Computed values

Crystal	Case	Theory	Remark	Initial-state Zn 1s core-level binding energy shift relative to the Zn average in the defect-free film [eV]	Initial-state Zn 1s core-level binding energy shift relative to the same atom in the defect-free structure [eV]
non-crystalline InGaZnO<sub>4</sub>	Zn atom (bonded to 3 O and 1 H; to 4 O without the defect; 1.87 Å from the defect) at an O vacancy holding one H (charge -1; as H on metal; the missing O was bonded to 1 In, 1 Ga and 2 Zn; nearest metals Ga at 1.7 Å, Zn at 2.0 Å, Zn at 2.4 Å, In at 3.1 Å and Ga at 3.2 Å)	r²SCAN	not checked against measurements; a learned potential made the glass; it may ionize in a larger cell; metals trap two of the electrons, and in HSE06 such forms are almost never as stable as charge +1; without the cell's charged background, about 0.2 eV higher per unit of positive charge; with the core hole its sign may differ	0.58	0.12